First-principles data

compound	case	method	remark	result
Pca2_1 HfO2 (001) slab in vacuum (6 cation layers)	polar axis c, at -1.5% biaxial strain, with 1 × (OH⁻ added on the positive face and H⁺ added on the negative face) per 25 Å² cell	r2SCAN+rVV10	not checked against measurements	layer-averaged cation Bader charge (cation layer 1, numbered from the positive face of the polarisation) 2.62 e; layer-averaged cation Bader charge (cation layer 2, numbered from the positive face of the polarisation) 2.66 e; layer-averaged cation Bader charge (cation layer 3, numbered from the positive face of the polarisation) 2.66 e; layer-averaged cation Bader charge (cation layer 4, numbered from the positive face of the polarisation) 2.66 e; layer-averaged cation Bader charge (cation layer 5, numbered from the positive face of the polarisation) 2.66 e; layer-averaged cation Bader charge (cation layer 6, numbered from the positive face of the polarisation) 2.61 e
single Co adatom on 1 ML pseudomorphic Ag/Mo(110)	-	r2SCAN+rVV10	the clean slab's structure differs between functionals; the added element's arrangement is assumed	d_min(adatom–Ag) at the lowest-energy adsorption site 2.55 Å; adatom height at the lowest-energy site, relative to the outermost atom of the clean surface 1.82 Å; Bader charge q in the most favorable site 0.21 e; magnitude of the adatom's Hirshfeld magnetic moment (spin only) at the lowest-energy site 2.19 μB